At the DFT (r2SCAN) level, Co7Cu [Imm2, No. 44] shows a formation energy per atom of 0.0 eV per atom. According to r2SCAN+rVV10, Ge5Te6 [R-3m, No. 166] has an a-axis length of 4.078 Å, a lattice parameter c of 61.78 Å, a ρ of 6.318 g/cc, an average nearest-neighbour interatomic distance of 2.836 Å, a minimum first-shell distance around Te of 2.781 Å and a longest Te–neighbour distance in the first coordination sphere of 3.162 Å. At the DFT-PBEsol level, CaCl6SbTl [P312, No. 149] (lattice fixed to that of CsCaSbCl6) shows an electron band mass of 1.34 mₑ. At the SevenNet-0 (machine-learned potential) level, AlGaOSc6 [P4/nmm, No. 129] shows an incompressibility of 106 GPa. According to DFT (r2SCAN), CoPtTi4 [P4/mmm, No. 123] has an average DOS within approximately ±0.2 eV of the Fermi level of 0.580 states/eV per atom, a spin polarization ratio near the Fermi energy of 3.99 %, a VRH shear modulus G of 73.70 GPa, a Young's modulus E in the Hill approximation of 190.9 GPa, an elastic constant C11 of 243.5 GPa and an elastic constant C12 of 99.77 GPa. According to rSCAN, Hg3SeSnTe3 [R3m, No. 160] has a computed E_gap of 0.0 eV. At the DFT (LDA) level, Cs2H6Si [Fm-3m, No. 225] (uniaxial strain ∥ [001]: +2%, transverse dimensions constant) shows an elastic strain energy of 0.486 meV/atom and a uniaxial stress (tension positive) of 0.688 GPa. At the DFT-PBEsol level, MnPd4Pt [C2/m, No. 12] ((001)-plane biaxial strain: +1%) shows a longest Pt–neighbour distance in the first coordination sphere of 2.771 Å and a (001) out-of-plane strain of -0.805 %.